Ca₂FeNi₃P₄ (P4̄m2) by BEEF-vdW (remark: not the ground state; doubtful: it includes the strain energy of another functional's geometry) -> formation energy -0.73 eV atom⁻¹
Sr₂Ti₂As₂OF₂ (I4/mmm) by r²SCAN -> formation energy -2.64 eV atom⁻¹
AlCu7 (P-6m2) by PBEsol -> formation energy -0.10 eV atom⁻¹
LaPd6As (P4/mmm) by MACE-MPA-0 (machine-learned potential) -> formation energy -0.49 eV atom⁻¹
Sn₂BiSbSe₂S₃ (Cm) by PBEsol -> formation energy -0.35 eV atom⁻¹
Ni₂PtSi (Pmma) by PBEsol (remark: doubtful: the cell's symmetry or starting geometry may have kept it from a lower structure) -> formation energy -0.44 eV atom⁻¹
Co5Mo3 (P4/mmm) by PBEsol (remark: not the ground state) -> formation energy 0.12 eV atom⁻¹
TiAlMo₅ (Fmm2) by HSE06 -> formation energy -0.06 eV atom⁻¹
ScTiZr₆ (P6̄m2) by HSE06 (remark: doubtful: it includes the strain energy of another functional's geometry) -> formation energy 0.00 eV atom⁻¹
NpCuAsO (P4/nmm) by r²SCAN (remark: doubtful: it includes the strain energy of another functional's geometry) -> formation energy -1.79 eV atom⁻¹
Ga₅AlN₃As₃ (Cm) by r²SCAN (remark: doubtful: it includes the strain energy of another functional's geometry) -> formation energy -0.37 eV atom⁻¹
MnFe₃ (P4/mmm) by PET-OMat-S (machine-learned potential) -> formation energy 0.04 eV atom⁻¹
V₅W₃Pd₄ (I4mm), ordered, space group I4mm, 50% unlike pairs by r2SCAN+SOC (remark: doubtful: it includes the strain energy of another functional's geometry) -> formation energy -0.04 eV atom⁻¹
In₂SeS (P2/m) by r²SCAN (remark: doubtful: it relaxed to a cell whose proportions differ from the given one's by over 8%) -> formation energy -0.67 eV atom⁻¹
Fe₂InTaO₆ (R3) by r²SCAN -> formation energy -1.99 eV atom⁻¹
Nb₃Mo₃PbGe (R3) by PET-OMAD-S (machine-learned potential) -> formation energy -0.02 eV atom⁻¹